Computed values

fcc Cu Σ11 (113)[1-10] symmetric tilt grain boundary containing Ti solute, 1 solute atom per 0.85 nm²; DFT-PBEsol (remark: the same calculation in r2SCAN missed its lab check); segregation energy from a substitutional site in bulk Cu (negative if bound) (most stable site): -0.18 eV